DFT results

crystal  space group  case  theory  result
TiTaCu  P4/nmm  -  EAM (force field)  B<sub>0</sub> 106 GPa
perovskite BiInO<sub>3</sub>  Pna2<sub>1</sub>  (001) biaxial strain, ε = -1.2%  AM05  calculated bandgap 3.0 eV